Computed values

1. diamond cubic Si, Ge–S complex (Ge(Si)–S(Si)), total magnetization (μB): 0 for q = +2, 1 for q = +1: HSE06 hybrid DFT (remark: such values missed their lab check) Franck–Condon relaxation energy in charge state +2 after a vertical transition from charge state +1 0.15 eV, electron–phonon coupling strength (Huang–Rhys factor) in charge state +2, from the geometry of charge state +1 7.5, effective vibrational energy ħΩ of the charge +2 state along the +2/+1 configuration coordinate 20 meV, Franck–Condon relaxation energy in charge state +1 after a vertical transition from charge state +2 0.07 eV, electron–phonon coupling strength (Huang–Rhys factor) in charge state +1, from the geometry of charge state +2 4.4, effective vibrational energy ħΩ of the charge +1 state along the +2/+1 configuration coordinate 16 meV
2. monoclinic HfO2 (space group P21/c), Nb on Hf's site next to interstitial H, net spin 0 μB at charge 0 and 1 μB at charge -1: r2SCAN meta-GGA (remark: such values missed their lab check) Franck–Condon relaxation energy in charge state 0 after a vertical transition from charge state -1 0.85 eV, electron–phonon coupling strength (Huang–Rhys factor) in charge state 0, from the geometry of charge state -1 17, effective vibrational energy ħΩ of the charge 0 state along the 0/-1 configuration coordinate 41 meV, Franck–Condon relaxation energy in charge state -1 after a vertical transition from charge state 0 0.82 eV, electron–phonon coupling strength (Huang–Rhys factor) in charge state -1, from the geometry of charge state 0 17, effective vibrational energy ħΩ of the charge -1 state along the 0/-1 configuration coordinate 40 meV
3. 3C-SiC (space group F-43m, no. 216), O substituting for C (O(C)), total magnetization (μB): 0 for q = +2, 1 for q = +1: HISS (remark: such values missed their lab check) Franck–Condon relaxation energy in charge state +2 after a vertical transition from charge state +1 0.12 eV, electron–phonon coupling strength (Huang–Rhys factor) in charge state +2, from the geometry of charge state +1 1.1, effective vibrational energy ħΩ of the charge +2 state along the +2/+1 configuration coordinate 85 meV, Franck–Condon relaxation energy in charge state +1 after a vertical transition from charge state +2 0.12 eV, electron–phonon coupling strength (Huang–Rhys factor) in charge state +1, from the geometry of charge state +2 1.1, effective vibrational energy ħΩ of the charge +1 state along the +2/+1 configuration coordinate 83 meV
4. β-Ga2O3 (space group C2/m, no. 12), Mg–vacancy complex (Mg(Ga)–V(Ga)), first Ga site 4-coordinate by O, mean 1.84 Å, second Ga site 4-coordinate by O, mean 1.84 Å, spin-only moments 2 μB (charge +2) and 1 μB (charge +1): DD-r2SCAN (remark: the same atoms are lower as another defect; such values missed their lab check) Franck–Condon relaxation energy in charge state +2 after a vertical transition from charge state +1 1.39 eV, electron–phonon coupling strength (Huang–Rhys factor) in charge state +2, from the geometry of charge state +1 34, effective vibrational energy ħΩ of the charge +2 state along the +2/+1 configuration coordinate 36 meV, Franck–Condon relaxation energy in charge state +1 after a vertical transition from charge state +2 1.50 eV, electron–phonon coupling strength (Huang–Rhys factor) in charge state +1, from the geometry of charge state +2 34, effective vibrational energy ħΩ of the charge +1 state along the +2/+1 configuration coordinate 40 meV
5. α-quartz SiO2 (space group P3221), C on O's site next to interstitial Li, net spin 2 μB at charge +1 and 1 μB at charge 0, in a metastable form at charge +1: DD-r2SCAN (remark: the pair isn't bound at some charges; such values missed their lab check) Franck–Condon relaxation energy in charge state +1 after a vertical transition from charge state 0 1.52 eV, electron–phonon coupling strength (Huang–Rhys factor) in charge state +1, from the geometry of charge state 0 27, effective vibrational energy ħΩ of the charge +1 state along the +1/0 configuration coordinate 49 meV, Franck–Condon relaxation energy in charge state 0 after a vertical transition from charge state +1 1.60 eV, electron–phonon coupling strength (Huang–Rhys factor) in charge state 0, from the geometry of charge state +1 25, effective vibrational energy ħΩ of the charge 0 state along the +1/0 configuration coordinate 56 meV
6. α-Al2O3 (space group R-3c, no. 167), Cu at an interstitial site (Cu(i)), total magnetization (μB): 0 for q = +1, 1 for q = 0: HISS (remark: one charge is never the lowest (negative U); from an extrapolated curve; such values missed their lab check) Franck–Condon relaxation energy in charge state 0 after a vertical transition from charge state +1 2.24 eV, electron–phonon coupling strength (Huang–Rhys factor) in charge state 0, from the geometry of charge state +1 43
7. wurtzite GaN (space group P63mc, no. 186), Li–Mg complex (Li(Ga)–Mg(Ga)), total magnetization (μB): 2 for q = +1, 1 for q = 0: HISS (remark: the same atoms are lower as another defect; such values missed their lab check) Franck–Condon relaxation energy in charge state +1 after a vertical transition from charge state 0 1.06 eV, electron–phonon coupling strength (Huang–Rhys factor) in charge state +1, from the geometry of charge state 0 26, effective vibrational energy ħΩ of the charge +1 state along the +1/0 configuration coordinate 38 meV, Franck–Condon relaxation energy in charge state 0 after a vertical transition from charge state +1 1.18 eV, electron–phonon coupling strength (Huang–Rhys factor) in charge state 0, from the geometry of charge state +1 26, effective vibrational energy ħΩ of the charge 0 state along the +1/0 configuration coordinate 43 meV
8. rutile SnO2, C substituting for O (C(O)), net spin moment of 0 μB for the +4 charge state and 1 μB for the +3, metastable (not ground-state) structure at +4 and +3: r2SCAN meta-GGA (remark: it has rearranged away from the named sites; one charge is never the lowest (negative U); the same atoms are lower as another defect; from an extrapolated curve; such values missed their lab check) Franck–Condon relaxation energy in charge state +3 after a vertical transition from charge state +4 1.24 eV, electron–phonon coupling strength (Huang–Rhys factor) in charge state +3, from the geometry of charge state +4 36
9. zinc-blende GaAs (space group F-43m), Ga on As's site next to a vacancy of As, net spin 1 μB at charge -2 and 0 μB at charge -3, in a metastable form at charge -2: r2SCAN meta-GGA (remark: one charge is never the lowest (negative U); the same atoms are lower as another defect; such values missed their lab check) Franck–Condon relaxation energy in charge state -2 after a vertical transition from charge state -3 0.12 eV, electron–phonon coupling strength (Huang–Rhys factor) in charge state -2, from the geometry of charge state -3 9.2, effective vibrational energy ħΩ of the charge -2 state along the -2/-3 configuration coordinate 12 meV, Franck–Condon relaxation energy in charge state -3 after a vertical transition from charge state -2 0.16 eV, electron–phonon coupling strength (Huang–Rhys factor) in charge state -3, from the geometry of charge state -2 11, effective vibrational energy ħΩ of the charge -3 state along the -2/-3 configuration coordinate 14 meV
10. rocksalt MgO, Nb substituting for Mg (Nb(Mg)), total magnetization (μB): 0 for q = +3, 1 for q = +2: HISS (remark: such values missed their lab check) Franck–Condon relaxation energy in charge state +3 after a vertical transition from charge state +2 1.34 eV, electron–phonon coupling strength (Huang–Rhys factor) in charge state +3, from the geometry of charge state +2 16, effective vibrational energy ħΩ of the charge +3 state along the +3/+2 configuration coordinate 81 meV, Franck–Condon relaxation energy in charge state +2 after a vertical transition from charge state +3 1.36 eV, electron–phonon coupling strength (Huang–Rhys factor) in charge state +2, from the geometry of charge state +3 17, effective vibrational energy ħΩ of the charge +2 state along the +3/+2 configuration coordinate 78 meV
11. β-Si3N4, C–vacancy complex (C(Si)–V(N)), 3-coordinate N site, mean N–Si bond length 1.74 Å, spin-only moments 1 μB (charge -2) and 0 μB (charge -3), charge -3 in a higher-lying local minimum: r2SCAN meta-GGA (remark: the same atoms are lower as another defect; such values missed their lab check) Franck–Condon relaxation energy in charge state -2 after a vertical transition from charge state -3 0.86 eV, electron–phonon coupling strength (Huang–Rhys factor) in charge state -2, from the geometry of charge state -3 15, effective vibrational energy ħΩ of the charge -2 state along the -2/-3 configuration coordinate 48 meV, Franck–Condon relaxation energy in charge state -3 after a vertical transition from charge state -2 0.64 eV, electron–phonon coupling strength (Huang–Rhys factor) in charge state -3, from the geometry of charge state -2 12, effective vibrational energy ħΩ of the charge -3 state along the -2/-3 configuration coordinate 42 meV
12. diamond (C), substitutional Y dopant (Y(C)), total magnetization (μB): 1 for q = +2, 0 for q = +1: HSE06 hybrid DFT (remark: may be a broken-symmetry spin state; the spin is unsure; such values missed their lab check) Franck–Condon relaxation energy in charge state +2 after a vertical transition from charge state +1 0.29 eV, electron–phonon coupling strength (Huang–Rhys factor) in charge state +2, from the geometry of charge state +1 13, effective vibrational energy ħΩ of the charge +2 state along the +2/+1 configuration coordinate 23 meV, Franck–Condon relaxation energy in charge state +1 after a vertical transition from charge state +2 0.28 eV, electron–phonon coupling strength (Huang–Rhys factor) in charge state +1, from the geometry of charge state +2 11, effective vibrational energy ħΩ of the charge +1 state along the +2/+1 configuration coordinate 24 meV
13. HfZrO4 (hafnium zirconium oxide) (space group Pc, no. 7), Ge substituting for Hf (Ge(Hf)), total magnetization (μB): 1 for q = -1, 0 for q = -2: DD-r2SCAN (remark: one charge is never the lowest (negative U); such values missed their lab check) Franck–Condon relaxation energy in charge state -1 after a vertical transition from charge state -2 1.32 eV, electron–phonon coupling strength (Huang–Rhys factor) in charge state -1, from the geometry of charge state -2 27, effective vibrational energy ħΩ of the charge -1 state along the -1/-2 configuration coordinate 45 meV, Franck–Condon relaxation energy in charge state -2 after a vertical transition from charge state -1 1.29 eV, electron–phonon coupling strength (Huang–Rhys factor) in charge state -2, from the geometry of charge state -1 28, effective vibrational energy ħΩ of the charge -2 state along the -1/-2 configuration coordinate 41 meV
14. bixbyite In2O3 (space group Ia-3), Mg on In's site next to a vacancy of O, on the In site with 6 O neighbours at a mean 2.19 Å, net spin 1 μB at charge +2 and 0 μB at charge +1, in a metastable form at charge +1: r2SCAN meta-GGA (remark: one charge would lose its carrier to a band; depends on the cell's size; from an extrapolated curve; such values missed their lab check) Franck–Condon relaxation energy in charge state +2 after a vertical transition from charge state +1 0.31 eV, electron–phonon coupling strength (Huang–Rhys factor) in charge state +2, from the geometry of charge state +1 7.9
15. O4 Si1 Zr1 (space group I41/amd, no. 141), Al substituting for Si (Al(Si)), total magnetization (μB): 1 for q = 0, 0 for q = -1: r2SCAN meta-GGA (remark: the same atoms are lower as another defect; from an extrapolated curve; such values missed their lab check) Franck–Condon relaxation energy in charge state 0 after a vertical transition from charge state -1 0.36 eV, electron–phonon coupling strength (Huang–Rhys factor) in charge state 0, from the geometry of charge state -1 5.1
16. hexagonal La2O3, Fe substituting for La (Fe(La)), total magnetization (μB): 7 for q = +2, 6 for q = +1: DD-r2SCAN (remark: such values missed their lab check) Franck–Condon relaxation energy in charge state +2 after a vertical transition from charge state +1 1.08 eV, Franck–Condon relaxation energy in charge state +1 after a vertical transition from charge state +2 1.33 eV